[PET-MAD-S 1.6 (machine-learned potential)] intermetallic NbAg2 (P6/mmm), +3.38% [0001]/[1-100] shear strain: E_strain = 1.419 meV atom⁻¹, stress in shear = 0.757 GPa
[DFT (PBEsol)] TaNi2B4 (Immm) (remark: without LO-TO splitting): maximum zone-center phonon frequency (no LO-TO splitting) = 844 cm-1
[TM] intermetallic CuRhAl12 (R-3): N(E) within ~0.4 eV of EF = 0.367 states/eV per atom
[DFT (r2SCAN)] NaLi2CrF6 (sodium lithium chromium fluoride) (R-3): maximum local spin moment = 2.850 Bohr magnetons
[DFT (PBEsol)] Ag2CuPO4 (P1), -1.6% uniaxial strain along [001]: electron effective mass m* = 1.07 m0
[GLLB-SC] GaAlSe3 (gallium aluminum selenide) (Cmc21): direction-averaged hole mass mh (harmonic mean) = 0.745 m0
[hybrid DFT (HSE06)] Sc3Sb2Te (P63/mmc) (remark: doubtful: it includes the strain energy of another functional's geometry): formation energy per atom = -1.23 eV per atom
[PET-MAD-S 1.6 (machine-learned potential)] Pb2MgZnS4 (lead magnesium zinc sulfide) (Pm): average volume per atom = 27.4 Å³/atom